We ran r2SCAN+rVV10 on the band of the skeletal bend at N bonded to two C and Hf (mixed with the skeletal bend at Hf bonded to five N; 3 modes per cell) at the reacting site after the step N-H* + Hf(NEtMe)4 → N-Hf(NEtMe)3* + HNEtMe on 2×1-reconstructed (100) face of silicon with each row consisting of identically oriented NH2–Si–Si–H dimers (1.2 nm² cell) (remark: the product may have lower forms) and found that its proportion of the band due to the named motion is 44 %.

We ran transition-state theory on r2SCAN+rVV10 on a single Ga atom adsorbed on monolayer WSe2 (remark: this method missed its lab check on barriers) and found that its Γ_hop per path in the easiest direction at 25 °C is 8.7e+09 s⁻¹ and its Γ_hop per path in the easiest direction at 100 °C is 2.5e+10 s⁻¹.

When Tc replacing Ga in monoclinic gallium oxide (charge +2, spin 1, on the Ga site with 6 O at a mean 2.00 Å, about C1 symmetry, nucleus: Ga with 6 O at 1.91 to 2.18 Å, 3.17 Å from the atom with the most spin) is calculated with PBEsol on HSE06 geometries, the ⁶⁹Ga quadrupole coupling constant is 12.1 MHz and the net spin within the atom's Voronoi cell is 0.009 electrons.

When Zn2SnO4 (P4122) with Sb/(Sb+Zn) = 3.12% (7.7×10²⁰ cm⁻³) (periodic array of neutral dopants, site beside 4 O, at the undoped r2SCAN lattice, site symmetry 2, no spin-orbit coupling) is calculated with LAK on r2SCAN geometries (remark: not checked against measurements), the energy shift of the top of the valence band on doping, with the cores of the host atoms lined up is -0.029 eV, the spectral weight retained by the valence band edge is 97 %, the projection of the VBM state onto Sb is 0.0 %, the change in CBM energy due to doping, with the host atom cores as reference is 0.289 eV, the Bloch character retained by the conduction band edge is 76 % and the atom-projected weight of Sb at the conduction band edge E_C is 6.6 %.

We ran PBEsol on the band of the symmetric N-H stretch of weakly hydrogen-bonded NH2 bonded to Si (7 modes per cell) at the reacting site before the step N-H* + HfI4 → N-HfI3* + HI on β-Si3N4(0001) surface terminated with 6.0 NH2 and 6.0 NH per nm² (1.5 nm² cell) and found that its mean length of the bonds involved in the stretch is 1.023 Å.

We ran r2SCAN+rVV10 on a surface Al atom (bonded to 4 O, and to Br of the adsorbate; 1.6 Å below the adsorbate-free surface's top heavy atom) beside reacted HBr (split into Br (on Al) and H (on O)) on Al2O3(0001) (α phase, hydroxylated, terminal OH: 5.1 nm⁻², bridging OH: 5.1 nm⁻²) (coverage 0.73 per nm²) (remark: other products may be lower) and found that its minimum Al–O bond length is 1.74 Å, its length of the longest aluminum–oxygen bond is 2.01 Å and its Al–Br bond length to the adsorbate is 2.47 Å.

We ran optB86b-vdW on BP on WSSe in AbA Ca stacking, WSSe ordered Se-W-S from the bottom (sites lettered from the bottom, anions in capitals, strained to a common lattice) (remark: not checked against measurements) and found that its electrostatic potential jump from the vacuum below to the vacuum above is -568.8 mV and its rigid-layer compressional mode frequency is 50.7 cm-1.

When an iron substitutional on zirconium (FeZr) in ordered Hf0.5Zr0.5O2 in P-1 (an ordered alloy) is calculated with HSE06 (remark: this charge state isn't settled), the shortest Fe–O separation, defect charge +4 is 1.77 Å, the off-center distance of the Fe dopant, charge state +4 is 0.41 Å, the shortest Fe–O separation, defect charge +2 is 1.79 Å, the off-center distance of the Fe dopant, charge state +2 is 0.45 Å, the shortest Fe–O separation, defect charge -1 is 1.95 Å and the off-center distance of the Fe dopant, charge state -1 is 0.12 Å.

When F diffusion along the Σ3 (112)[1-10] symmetric tilt grain boundary in fcc Rh is calculated with PBEsol (remark: the same calculation in r2SCAN missed its lab check), the segregation energy from the energetically most favorable site in bulk rhodium (negative if exothermic) is -1.03 eV.

When an interstitial fluorine atom (F_i) in ζ-Nb2O5 is calculated with r²SCAN (remark: the spin is unsure; a lower state may be missing), the number of unpaired electrons (q = -1) is 0.0.

We ran rev-vdW-DF2 on Hf(CH3)Cp2 adsorbed on Hf/N-terminated HfN(100) and found that its q_ads (Bader) is -0.30 e, its Δφ on adsorption at 1.54 nm² per adsorbate is -0.28 eV and its highest harmonic wavenumber of the adsorbate is 3173 cm-1.

We ran HSE06 on a magnesium substitutional on zinc complexed with a zinc vacancy (MgZn–VZn) in InGaZnO4 in P2/m (with its cations ordered, net spin 1 μB at charge -1 and 0 μB at charge -2) (remark: one charge is never the lowest (negative U); such energies were too low in their lab check) and found that its vertical emission energy for radiative capture of an electron by the defect in charge state -1 is 0.47 eV, its E_abs for electron photoemission to the conduction band from q = -2 (vertical) is 2.70 eV, its vertical optical emission energy, defect to valence band, charge -2 before capture is 0.32 eV and its vertical optical transition energy for hole ionization at q = -1 is 2.55 eV.

We ran HSE06 ΔSCF on r2SCAN geometries on Al on Sc's site next to Zr on Sc's site in cubic Sc2O3 in Ia-3 (charge -1, on the Sc site with 6 O at 2.12 Å and the Sc site with 6 O at 2.08 to 2.16 Å, atom: Zr with 6 O at 2.06 to 2.35 Å, part of the defect) (remark: such values missed their lab check, which had only other elements) and found that its Zr 3d core-level shift with respect to Zr_Sc in the +1 charge state is -2.28 eV.

We ran HSE06 on r2SCAN+rVV10 geometries on wurtzite-type ZnO with cadmium substituted on 8.33% of the cation sites ((0001) film at +3% biaxial strain, one quasi-random Zn44Cd4O48 cell) (remark: this method missed its lab check) and found that its theoretical energy gap (counting any defect levels) is 2.37 eV.

When an O atom (of a hydroxyl; neighbours Zn at 2.05 Å (which has 4 O), In at 2.21 Å (6 O), Zn at 2.30 Å (5 O); H at 0.996 Å; 1.0 Å from the defect) at interstitial H (charge +1; as a hydroxyl; nearest metals Zn at 2.4 Å, In at 2.7 Å, In at 2.7 Å, Zn at 2.8 Å and In at 2.9 Å) in a-InZnO (In:Zn = 2:1) (1 eV broadening, energy scale calibrated to ZnO's measured peak) is calculated with r2SCAN with half a core hole (remark: not checked against measurements; a learned potential made the glass; includes a lasting rearrangement of the glass), the O K-edge XAS peak cross-section (1st of 2 peaks) is 0.97 Mb and the O K-edge XAS peak cross-section (peak 2 of 2) is 1.46 Mb.

When the gas-phase ion-pair formation e⁻ + Cr(CO)4(OH2) → Cr(CO)3(OH2)⁻ + CO⁺ + e⁻ is calculated with ωB97M-V//ωB97X-D3(BJ) (remark: not checked against measurements; a ground state's spin is unsure), the thermochemical onset at 0 K is 15.04 eV.

We ran HSE06 on r2SCAN+rVV10 geometries on monoclinic (P21/c) HfO2 with Li on 6.25% of the cation sites and compensating vacancies on 4.69% of the O sites (stress-free, one quasi-random Hf30Li2O61 cell) (remark: not checked against measurements) and found that its theoretical energy gap (counting any defect levels) is 5.30 eV.

When an O vacancy in amorphous In-W oxide (In:W = 5:1) (mean over 3 sites with 2 In around the O site) is calculated with HSE06 (remark: a learned potential made the glass; not checked against measurements; the RPA puts such levels lower in energy; single trapped electrons weren't searched, and may be lower in hybrids; leaves out sites that trap nothing; at some sites another trap is over 1 eV lower), the (+2/0) transition level below the conduction band is -0.17 eV and the (+2/0) charge transition level below the conduction band minimum, after any downhill hop in each charge state is -0.17 eV.

We ran LDA on the Ruddlesden-Popper phase Sr4Sn3O10 (stress-free, space group P21/c, the ideal Ruddlesden-Popper cell's axes a ≤ b, single domain at 0 K and fixed strain) (remark: the Ruddlesden-Popper cell can't hold tilts that may lower it) and found that its a-axis static dielectric constant is 16.6, its total (electronic + ionic) dielectric constant along b is 16.6 and its static dielectric constant along c is 13.7.

We ran HSE06 on r2SCAN geometries on an O atom (bonded to 3 In; 3.99 Å from the defect) at interstitial H (charge -1; as H on metal; nearest metals Zn at 1.7 Å, In at 1.9 Å, In at 2.3 Å, In at 3.1 Å and In at 3.4 Å) in a-InZnO (In:Zn = 5:1) (remark: such values missed their lab check; a learned potential made the glass; usually not the lowest form at this charge) and found that its C_Q (e²qQ/h) of ¹⁷O is 2.59 MHz.

When a titanium substitutional on hafnium complexed with an interstitial nitrogen atom (Ti_Hf–N_i) in monoclinic HfO2 in P2_1/c (charge 0, spin 1/2, about C1 symmetry, nucleus: Ti with 7 O at 1.94 to 2.54 Å and 1 N at 2.04 Å, part of the defect, 2.04 Å from the atom with the most spin) is calculated with PBEsol on HSE06 geometries (remark: transition-metal guests' couplings missed their lab check; this charge is never the stable one; much of the isotropic part may be the PAW potential's error; the orbital term is left out, and may be large), the A_iso(⁴⁷Ti) is 1.98 MHz.

When gaseous BCl2(hfac) (name: dichloro(hexafluoroacetylacetonato)borane) is calculated with binary-encounter-Bethe (BEB) theory on Hartree-Fock orbitals with an ωB97M-V threshold (remark: not checked against measurements), the total electron-impact ionization cross section Q_ion(100 eV) is 21.3 Å², the total electron-impact ionization cross section Q_ion(200 eV) is 18.7 Å², the total electron-impact ionization cross section Q_ion(500 eV) is 11.9 Å² and the total electron-impact ionization cross section Q_ion(1000 eV) is 7.49 Å².

When a tin substitutional on lanthanum (SnLa) in hexagonal La2O3 in P-3m1 (charge -2, spin 1/2, about C1 symmetry, nucleus: O with 4 La at 2.34 to 2.58 Å, 3.46 Å from the atom with the most spin) is calculated with DD-PBE0 on HSE06 geometries (remark: this charge is never the stable one), the ¹⁷O A_iso is -11.0 MHz, the A_dip(¹⁷O) (A∥ = A_iso + 2A_dip) is -4.40 MHz, the C_Q(¹⁷O) is -1.13 MHz and the net spin within the atom's Voronoi cell is 0.057 electrons.

When an interstitial chlorine atom (Cl_i) in Nb2N in P-31m (most stable site, Cl takes a site of N and pushes that atom out, Cl next to 6 Nb and 1 N, host N displaced off the lattice sites) is calculated with r²SCAN, the ħω_min of the three Cl normal modes (frozen host) is 43 meV, the second-lowest of the three local vibrational mode energies of Cl (host atoms fixed) is 43 meV and the highest vibrational mode energy ħω of Cl (host atoms fixed) is 45 meV.